DFT results

crystal & symmetry & experiment & method & result \\
\hline
Ti2TaZnC2 & P63/mmc & - & r2SCAN & density 7.85 g/cm³; states at Fermi level 0.443 per eV per atom \\
Ag2Ga3Cl13 & No. 8 & - & r2SCAN+D4 & density 2.91 g/cm³ \\
CeN & Fm-3m & density 8.076 g/cm³ (X-ray) & LDA & density 8.39 g/cm³; states at Fermi level 1.27 per eV per atom \\
RbPbF3 & Pnma & - & r2SCAN & density 5.58 g/cm³; energy above competing phases 24 meV/atom; cohesive energy 3.92 eV/atom \\
PbYCl5 & No. 33 & - & r2SCAN+rVV10 & density 4.21 g/cm³; energy above competing phases 15 meV/atom; cohesive energy 4.15 eV/atom \\
NaOCN & R3m & density 1.937 g/cm³ (F5_1 type) & r2SCAN & density 1.94 g/cm³; cohesive energy 5.12 eV/atom \\
KAgO2 & No. 63 & - & r2SCAN & density 3.97 g/cm³; energy above competing phases 8 meV/atom; cohesive energy 3.13 eV/atom \\
La2Cu11Zn6 & No. 166 & - & r2SCAN & density 8.11 g/cm³; energy above competing phases 32 meV/atom; cohesive energy 3.30 eV/atom; states at Fermi level 0.48 per eV per atom \\
K2Zr(BO3)2 & No. 166 & - & r2SCAN & density 3.37 g/cm³; energy above competing phases -33 meV/atom; cohesive energy 6.19 eV/atom \\
CaBN & Cmcm & - & r2SCAN & density 2.86 g/cm³; energy above competing phases 84 meV/atom; cohesive energy 5.39 eV/atom; states at Fermi level 0.20 per eV per atom \\
elpasolite Rb2KCoF6 & - & - & r2SCAN & density 3.91 g/cm³; energy above competing phases -27 meV/atom; cohesive energy 4.01 eV/atom \\
Pr8Mn7O24 & P-1 & - & r2SCAN+U & density 6.76 g/cm³; energy above competing phases -15 meV/atom; states at Fermi level 0.07 per eV per atom \\